crystal  symmetry  system  method  remark  net magnetic moment μ [μB/atom]
CuCl2  -  sheet  r²SCAN  -  0.33
Zr6FeGa5  Immm  -  HSE06  -  0.20
MnHg3Se4  P-43m  +0.5% biaxial strain in the (111) plane  HSE06  -  0.62
rhombohedral Fe3Se3S  No. 166  -  HSE06  -  1.71
tetragonal Mo4Fe  No. 87  -  r²SCAN  -  0.53
orthorhombic VNb2WSe8  No. 25  -  PBEsol+SOC  doubtful  0.14
trigonal Sm6O6TeS2  No. 162  -  HSE06  -  2.00
beta-Mn2V2O7  C2/m  -1.6% biaxial strain in the (001) plane  r²SCAN+rVV10  -  0.91